Calculated properties

formula, symmetry, system, method, remark, result
SrHfTe₆, -, isolated sheet, r²SCAN, doubtful: it includes the strain energy of another functional's geometry, E_f -0.68 eV/atom
HfZrTi₂Se₈, No. 25, -, PBEsol, -, density 5.890 g/cm³; mean distance to the closest neighbouring atom 2.540 Å; unit-cell parameter a 5.172 Å; unit-cell edge length b 5.174 Å; c 10.51 Å; avg. NN distance at the Se site (3 neighbors) 2.583 Å